Calculated properties

A Sb(Pb) center (site 2 of 2) in Pb3Sn2HgSe6 (P-1, #2) (site fraction 1/9) was studied in PET-OMAD-S (machine-learned potential), where its substitution energy E_sub equals 0.67 eV.